Calculated properties

HSE06 hybrid DFT gives the point defect Se_Hg in cubic MgHg3Se4 (P-43m, #215) an ε(2+/+) − Ev of 0.34 eV, an Ec − ε(2+/+) of 0.43 eV, an ε(+/0) − Ev of 0.38 eV and an Ec − ε(+/0) of 0.38 eV.
r²SCAN with HSE06 band edges gives the point defect Tm_Ca in tetragonal Ca2ZnN2 (I4/mmm, #139) (remark: further charges may be stable; 4f levels left out) an ε(+/0) − Ev of 1.47 eV and an Ec − ε(+/0) of 0.18 eV.
r²SCAN with HSE06 band edges predicts that the point defect V_O in orthorhombic TlHCO2 (Pnna, #52) has an ε(2+/0) − Ev of 1.92 eV, an Ec − ε(2+/0) of 2.49 eV, an ε(0/-) − Ev of 3.42 eV, an Ec − ε(0/-) of 0.99 eV, an ε(-/2-) − Ev of 3.88 eV and an Ec − ε(-/2-) of 0.53 eV.
HSE06 hybrid DFT gives the Al_Zr-Sr_Zr complex in m-ZrO2 (remark: the host may rearrange around Al_Zr–Sr_Zr(-1)) an ε(-/3-) − Ev of 1.99 eV and an Ec − ε(-/3-) of 3.22 eV.
HSE06 hybrid DFT predicts that the point defect N_S in chalcopyrite AgGaS2 (I-42d, #122) has an ε(0/-) − Ev of 0.56 eV and an Ec − ε(0/-) of 1.69 eV.
HSE06 hybrid DFT predicts that the point defect Li_Mg in ilmenite-type MgSnO3 (R-3, #148) has an ε(+/-) − Ev of 1.06 eV and an Ec − ε(+/-) of 3.45 eV.
r²SCAN with HSE06 band edges gives the point defect V_Zn in inverse spinel Zn2SnO4 (Imma, #74) (4c lattice site at (0.25, 0.25, 0.25) in reduced coordinates) (remark: further charges may be stable) an ε(-/2-) − Ev of 1.21 eV and an Ec − ε(-/2-) of 1.61 eV.
PBE0 predicts that the Ca_Ga-Si_Ga complex in β-Ga2O3 has an ε(+/0) − Ev of 0.88 eV.
r²SCAN+rVV10 with HSE06 band edges gives the point defect V_Ti in monoclinic TiGeTe6 (C2/m, #12) (remark: further charges may be stable) an ε(2-/4-) − Ev of 0.53 eV and an Ec − ε(2-/4-) of 0.03 eV.
r²SCAN+rVV10 with HSE06 band edges predicts that the point defect Mg_In in orthorhombic Ca3In2As4 (Pnnm, #58) has an ε(0/-) − Ev of 0.01 eV and an Ec − ε(0/-) of 0.86 eV.
HSE06 hybrid DFT gives the point defect H_i in 4M-YSeF an ε(+/-) − Ev of 1.74 eV and an Ec − ε(+/-) of 1.32 eV.
r²SCAN+rVV10 with HSE06 band edges gives Mg on Sc's site in Sc3In3ZrSe8 (R-3m) an ε(0/-) − Ev of 0.00 eV and an Ec − ε(0/-) of 0.29 eV.
HSE06 hybrid DFT gives the point defect V_Ga in rhombohedral CdGaSbS (R3m, #160) (remark: further charges may be stable) an ε(0/-) − Ev of 0.03 eV, an Ec − ε(0/-) of 0.88 eV, an ε(-/2-) − Ev of 0.72 eV and an Ec − ε(-/2-) of 0.19 eV.
PBE0 predicts that the Sn_Hf-F_i complex in monoclinic HfO2 (P2_1/c, #14) (remark: Sn_Hf–F_i(+1) can rearrange into a lower defect; Sn_Hf–F_i(+1) is lower with its parts further apart; Sn_Hf–F_i can rearrange into a lower defect) has an ε(+/0) − Ev of 0.98 eV.
DD-RSH-CAM gives the point defect H_i in orthorhombic BaAu2P4 (Fddd, #70) an ε(+/0) − Ev of 0.64 eV and an Ec − ε(+/0) of 0.01 eV.
r²SCAN+rVV10 with HSE06 band edges predicts that N on Se's site in Ba2SeS (R-3m) has an ε(+/0) − Ev of 0.86 eV, an Ec − ε(+/0) of 2.04 eV, an ε(0/-) − Ev of 1.81 eV and an Ec − ε(0/-) of 1.10 eV.
HSE06 hybrid DFT predicts that the point defect O_i in rhombohedral In6MoO12 (R-3, #148) has an ε(0/2-) − Ev of 2.35 eV and an Ec − ε(0/2-) of 1.32 eV.
HSE06 hybrid DFT gives the point defect Pd_i in orthorhombic Pd(IO3)2 (Pbca, #61) an ε(2+/+) − Ev of 0.38 eV, an Ec − ε(2+/+) of 2.48 eV, an ε(+/0) − Ev of 1.86 eV, an Ec − ε(+/0) of 0.99 eV, an ε(0/-) − Ev of 2.59 eV and an Ec − ε(0/-) of 0.27 eV.
r²SCAN with HSE06 band edges predicts that the point defect Mg_Cu in delafossite CuAlO2 (R-3m, #166) has an ε(+/0) − Ev of 2.58 eV, an Ec − ε(+/0) of 0.90 eV, an ε(0/-) − Ev of 3.23 eV and an Ec − ε(0/-) of 0.26 eV.
r²SCAN with HSE06 band edges gives the point defect V_Mg in trigonal Mg2ZnP2 (P3m1, #156) (on the 1b lattice site, (x, y, z) = (1/3, 2/3, 0.36)) (remark: further charges may be stable) an ε(2+/2-) − Ev of 0.09 eV and an Ec − ε(2+/2-) of 1.56 eV.
DD-RSH-CAM gives the point defect Sb_i in weberite-type Ca2Sb2O7 (remark: further charges may be stable) an ε(+/0) − Ev of 5.41 eV and an Ec − ε(+/0) of 0.02 eV.
DD-RSH-CAM gives the point defect V_Se in orthorhombic MgZnSe2 (Pna2_1, #33) (position 4a, x/a = 0.09, y/b = 0.13, z/c = 0.38) an ε(2+/0) − Ev of 2.25 eV, an Ec − ε(2+/0) of 1.66 eV, an ε(0/-) − Ev of 3.61 eV, an Ec − ε(0/-) of 0.31 eV, an ε(-/2-) − Ev of 3.72 eV and an Ec − ε(-/2-) of 0.19 eV.
r²SCAN with HSE06 band edges gives the point defect N_O in sillenite-type Bi12TiO20 (8c lattice site at (0.19, 0.19, 0.19) in reduced coordinates) an ε(3+/2+) − Ev of 1.23 eV and an Ec − ε(3+/2+) of 2.30 eV.
r²SCAN with HSE06 band edges gives the point defect H_i in tetragonal Ag2InBS4 (I-4, #82) an ε(+/-) − Ev of 1.36 eV and an Ec − ε(+/-) of 0.79 eV.